Computed values

* SrTiO3 (amorphous), reaction Sr-O + NH3 → Sr-NH2 + H-O of one molecule with one Sr-O bond, at one 2.41 Å bond picked for a low transition state, with the attacked Sr bonded to 7 O, and the leaving O to 2 Ti and 1 Sr at angles of 106° and 159° to the bond, with the molecule beside it, before it reacts: r2SCAN+rVV10 (remark: a learned potential made the glass; other bonds change too) attacked-Sr Bader charge 1.63 e, atoms-in-molecules (AIM) net charge of the leaving oxygen -1.27 e, partial charge (Bader) on the molecule's N -1.35 e, Bader effective charge of the H atom that undergoes transfer 0.49 e